When the Pnma lanthanum borate (100)/Pna21 lithium triborate (210) interface is calculated with r2SCAN+rVV10, the work of separation is 1.33 J/m², the shortest distance across is 1.46 Å and the interface dipole is -1.13 eV.
We ran r2SCAN+rVV10 with HSE06 band edges on P-31m BaSb2O6(10-12) on Fm-3m NaCl(100) and found that its valence offset (film less substrate) is -0.423 eV and its conduction offset (film less substrate) is -2.24 eV.
We ran r2SCAN+rVV10 on MgBr2 in bilayer form and found that its work of separation is 0.176 J/m², its shear stiffness is 9.08 GPa/nm and its gap between the layers' outermost nuclei is 3.28 Å.
When P63mc cadmium sulfide (11-20) on Ia-3 scandium oxide (100) is calculated with r2SCAN+rVV10 with HSE06 band edges, the valence offset (film less substrate) is 1.16 eV and the conduction offset (film less substrate) is -2.33 eV.
We ran r2SCAN+rVV10 on the Fm-3m silver(111)/I4/mmm Ba2HfS4(001) interface (remark: this method failed a lab check: work of separation) and found that its work of separation is 0.781 J/m².
We ran r2SCAN+rVV10 on the Pm-3m YZn(110)/I-42d CuBSe2(101) interface, lattice match 2 and found that its shortest distance across is 2.38 Å and its interface dipole is -0.715 eV.
When the Im-3m tantalum(110)/P21/c zinc diarsenide (100) interface is calculated with r2SCAN+rVV10 with HSE06 band edges (remark: this method failed a lab check: a barrier's change between two metals on one substrate), the electron barrier is 0.427 eV and the hole barrier is 0.453 eV.
When the P63/mmc titanium(0001)/Pm-3m neodymium hexaboride (111) interface is calculated with r2SCAN+rVV10, the work of separation is 4.23 J/m², the shortest distance across is 2.39 Å and the contact potential is 0.586 eV.
When the 2D heterostructure ZrSeS/bismuth oxyiodide is calculated with HSE06 with r2SCAN's spin-orbit shift, the calculated lower sheet's gap is 2.01 eV and the calculated upper sheet's gap is 1.38 eV.
We ran r2SCAN+rVV10 with HSE06 band edges on C2/m indium germanate (010) on P42/mnm germanium dioxide (100) and found that its valence offset (film less substrate) is 0.433 eV and its conduction offset (film less substrate) is 0.561 eV.
When the P63/mmc beryllium(10-10)/I41/a calcium molybdate (112) interface is calculated with r2SCAN+rVV10 with HSE06 band edges (remark: this method failed a lab check: a barrier's change between two metals on one substrate), the electron barrier is 0.360 eV and the hole barrier is 4.46 eV.
We ran r2SCAN+rVV10 on the Pnma nickel germanide (101)/Fm-3m lead selenide (110) interface (remark: this method failed a lab check: work of separation) and found that its work of separation is 1.24 J/m².
We ran r2SCAN on PbSn on amorphous ZrO2 (remark: a learned potential made the glass; this method failed a lab check: effective work function on HfO₂) and found that its effective work function is 4.29 eV.
When the junction between β-Al1.25In0.5Ga0.25O3 and β-Ga1.5Al0.5O3 on β-Ga2O3(−201) is calculated with a dielectric-dependent hybrid+SOC, the electron barrier from the first layer into the second is -0.289 eV, the calculated first layer's gap is 5.59 eV and the calculated second layer's gap is 5.41 eV.
We ran r2SCAN+rVV10 on the Fm-3m potassium chloride (100)/R-3m GST124(0001) interface and found that its work of separation is 0.191 J/m², its shortest distance across is 3.63 Å and its interface dipole is -0.305 eV.
When Fm-3m cesium hexachloroplatinate (100) on I4/mmm Ca4Sb2O(001) is calculated with r2SCAN+rVV10 with HSE06 band edges, the valence offset (film less substrate) is -2.79 eV and the conduction offset (film less substrate) is -1.00 eV.
When the Fm-3m gold(111)/I4/mcm Nb5Ge3(110) interface is calculated with r2SCAN+rVV10, the work of separation is 3.25 J/m², the shortest distance across is 2.69 Å and the contact potential is 1.33 eV.
When Mo0.25W0.75Te2 on WTe2 is calculated with r2SCAN+rVV10, the binding energy is 17.2 meV/Å², the spacing is 3.90 Å and the interface dipole is 0.0168 eV.
We ran r2SCAN on Au3Si on amorphous ZrO2 (remark: a learned potential made the glass) and found that its work function of the parted electrode is 4.85 eV and its unrelaxed work of separation is 1.33 J/m².
We ran r2SCAN+rVV10 on the Fm-3m magnesium oxide (100)/P-3m1 CaMg2As2(10-11) interface and found that its work of separation is 0.534 J/m², its shortest distance across is 2.10 Å and its interface dipole is -0.902 eV.
When La-terminated lanthanum oxyorthosilicate (010) with an osmium(0001) overlayer is calculated with r2SCAN+rVV10, the spacing is 2.09 Å.
When P21/m hafnium triselenide (001) on P63mc gallium nitride (11-20) is calculated with r2SCAN+rVV10 with HSE06 band edges, the valence offset (film less substrate) is 0.452 eV and the conduction offset (film less substrate) is -1.92 eV.
When P2/c InNbO4(010) on I41/a CaWO4(112) is calculated with r2SCAN+rVV10 with HSE06 band edges, the valence offset (film less substrate) is 0.0331 eV and the conduction offset (film less substrate) is -0.679 eV.
When Sr3TeO6 [P21/c] is calculated with r2SCAN, the calculated band gap is 4.1 eV.
We ran derived from HSE06 and from an estimate of the branch point (r2SCAN+rVV10) on CuAu-I ordered InGaAs2 and found that its shifted height of the branch point above the conduction-band bottom is -0.28 eV.
We ran r2SCAN+rVV10 on the P6/mmm zirconium diboride (10-11)/P6/mmm scandium diboride (10-11) interface and found that its work of separation is 5.97 J/m², its shortest distance across is 1.81 Å and its contact potential is 0.352 eV.
We ran r2SCAN on tetragonal LaRh2As2 [P4/nmm, #129] and found that its shear modulus is 52 GPa and its Young's modulus is 138 GPa.
We ran dielectric-dependent PBE0 on amorphous Al0.8B0.2O0.91N0.39 on GaN (remark: a learned potential made the glass) and found that its calculated insulator gap is 6.11 eV.
We ran r2SCAN+rVV10 with HSE06 band edges on R3m germanium telluride (11-20) on P42/nmc hafnium oxide (100), lattice match 2 and found that its valence offset (film less substrate) is 3.63 eV and its conduction offset (film less substrate) is -1.97 eV.
We ran r2SCAN+rVV10 with HSE06 band edges on I-42d copper aluminum ditelluride (110) on R-3m GST124(0001) and found that its valence offset (film less substrate) is -0.242 eV and its conduction offset (film less substrate) is 1.64 eV.
We ran r2SCAN on orthorhombic LiNb2O5 [Cmcm, #63] and found that its bulk modulus is 133 GPa.
We ran r2SCAN+rVV10 with HSE06 band edges on Pnma LaAsTe(001) on R-3 magnesium titanate (0001) and found that its valence offset (film less substrate) is 4.55 eV and its conduction offset (film less substrate) is -0.266 eV.